Cd3Zn3S4Se2 (C2), (100) surface, 18.1 Å film; GGA-PBEsol; IP: 5.87 eV
double perovskite Sr₂CuOsO₆(1 0 0) slab, film thickness 10.7 Å; GGA-PBEsol; DOS within ~0.2 eV of E_F: 0.325 states/eV per atom; largest local spin magnetic moment μ_spin: 0.502 Bohr magnetons
CoPt₂Ni₃(0 1 0) slab (Cm), film thickness 6.6 Å; r²SCAN+rVV10 (remark: doubtful); spin polarization near E_F: -60.49 %
HfZrCS (P-3m1); r²SCAN+D3(BJ)+SOC; DOS within ~0.4 eV of E_F: 0.206 states/eV per atom
La8Rh3Co (R-3m); r²SCAN-L; DOS within ~0.4 eV of E_F: 0.994 states/eV per atom
MnCo₂Al (Fm-3m), Fe-for-Mn substitution (FeMn), 1 out of 8; GGA-PBEsol; cell parameter a: 5.625 angstrom; average distance from the impurity site to the 8 nearest atoms: 2.425 angstrom; ΔV_atom/V_atom: -0.012 %
fergusonite lutetium tantalate (C2/c), Te-for-Ta substitution (TeTa), 1 out of 4; HSE (remark: doubtful); substitution energy: 8.38 eV
Au₈In (C2/m); GGA-PBEsol (remark: without LO-TO splitting); highest phonon wavenumber at q = 0 (without LO–TO splitting): 141 cm^-1
TaNbCo₃Al₃ (P4mm); WC; DOS within ~0.4 eV of E_F: 0.899 states/eV per atom; spin polarization near E_F: 1.16 %; largest local spin magnetic moment μ_spin: 0.382 Bohr magnetons
Ti₂NbTa₂C₅ (R-3m), Hf-for-Ti substitution (HfTi), 1 out of 8; SevenNet-l3i5 (machine-learned potential); substitution energy: -0.07 eV
Hf2PtSe4Te2 (Cm), sheet, 1 layer; TASK; calculated E_g (direct): 0.947 eV
MgZr₂Mo (P4/mmm), neutral Mo on the Mg site (MoMg), cell size N_atoms = 32; r²SCAN; DOS within ~0.4 eV of E_F: 0.936 states/eV per atom